First-principles data

wurtzite AlN in P63mc, Ca on Al's site next to Li on Al's site, charge -2, spin 1/2, about Cs symmetry, nucleus: Li with 4 N at 1.98 to 2.07 Å, part of the defect, 2.07 Å from the atom with the most spin
functional: DD-PBE0 on HSE06 geometries
contact hyperfine coupling to the lithium-7 nucleus: -3.51 MHz
axial component b of the ⁷Li hyperfine tensor (A∥ = A_iso + 2b): 2.60 MHz
e²qQ/h for ⁷Li: -0.20 MHz
Voronoi atomic spin population ρ: 0.003 electrons